DFT results

p(2×2)-O/Ir(111) (0.25 ML, fcc hollow), surface Ir atom (bonded to 9 Ir, and to Cl and Ta of the adsorbate; 1.2 Å below the adsorbate-free surface's top heavy atom) beside reacted TaCl5 (split into Cl4Ta (on Ir and O) and Cl (on Ir)), coverage 0.98 per nm² / r2SCAN+rVV10 (remark: other products may be lower) / minimum Ir–Ir bond length: 2.66 Å / longest Ir–Ir bond: 2.79 Å / bond length between surface Ir and adsorbate Cl: 2.43 Å / bond length between surface Ir and adsorbate Ta: 3.06 Å